{"formula": "V₃GeTe₅Se", "sg": "Fmm2, #42", "xc": "DFT-PBE", "remark": "doubtful: the k-points may have missed a band edge, or a crossing of bands", "calculated VBM–CBM gap [eV]": 0.4}
{"formula": "InBN₂", "sg": "R3m, #160", "case": "P = 5 GPa", "xc": "AM05", "calculated VBM–CBM gap [eV]": 0.9}
{"formula": "MgInAlO₄", "sg": "R3m, #160", "xc": "DFT-PBEsol", "calculated VBM–CBM gap [eV]": 2.6}
{"formula": "HfSnS₂Se₂", "sg": "P3m1, #156", "case": "(0001) biaxial strain, ε = -2.4%", "xc": "GW (G0W0 from LDA)", "calculated VBM–CBM gap [eV]": 0.8}
{"formula": "tantala (Ta₂O₅)", "sg": "Pmmn, #59", "xc": "PBE0@PBE", "calculated VBM–CBM gap [eV]": 4.8, "experiment": "Ta2O5 (phase not stated): band gap 4.2 eV (300 K)"}
{"formula": "GaSBr", "sg": "Pmmn, #59", "xc": "DFT-PBE", "calculated VBM–CBM gap [eV]": 1.4}
{"formula": "ordered SrZr₀.₅Ti₀.₅O₃", "sg": "I4/m, #87", "xc": "optB88-vdW", "calculated VBM–CBM gap [eV]": 2.6}
{"formula": "WAl₄", "sg": "Cm, #8", "case": "ε_[001] = +0.5%, uniaxial", "xc": "DFT-PBEsol", "calculated VBM–CBM gap [eV]": 0.0}
{"formula": "In₂GaAl₃N₆", "sg": "Cm, #8", "case": "ε_[010] = -1.6%, uniaxial", "xc": "PBE0@PBE", "calculated VBM–CBM gap [eV]": 3.3}
{"formula": "Sr2TiRuO6", "sg": "I4/m", "case": "+0.5% biaxial strain in the (100) plane", "xc": "DFT-PBE", "calculated VBM–CBM gap [eV]": 0.0}
{"formula": "carbon (C)", "sg": "Ia-3, #206", "case": "(110) biaxial strain, ε = +1.2%", "xc": "PBE0@PBE", "calculated VBM–CBM gap [eV]": 4.3, "experiment": "unstrained C (phase not stated): band gap 5.5 eV (293 K, insulating carbon)"}
{"formula": "carbon dioxide (CO₂)", "sg": "P3₁21, #152", "xc": "vdW-DF2", "calculated VBM–CBM gap [eV]": 6.2}